First-principles data

Calculations on trigonal AuCuCoSn (P3m1) with HSEsol yield a bulk modulus K of 115 GPa.
With GGA-PBEsol, we obtain for monoclinic HfWTi$_{2}$Si$_{4}$ (Pm) a bulk modulus K of 176 GPa.
With PET-OMAD-S (machine-learned potential), we obtain for MgHgS2 (Pmn21) a bulk modulus K of 57 GPa.
With GGA-PBEsol, we obtain for Ni2Cu3Al2 (C2/m) a bulk modulus K of 167 GPa.
With SevenNet-0 (machine-learned potential), we obtain for BaRh3Ge2 (P6/mmm) a bulk modulus K of 124 GPa.
With PET-OMat-S (machine-learned potential), we obtain for orthorhombic MnNiIrPt (Pmmm) a bulk modulus K of 191 GPa.
With MACE-MPA-0 (machine-learned potential), we obtain for tetragonal CoCu$_{8}$ (I4/mmm) a bulk modulus K of 134 GPa.
With PET-OMAD-S (machine-learned potential), we obtain for SnV2O6 (C2/c) a bulk modulus K of 104 GPa.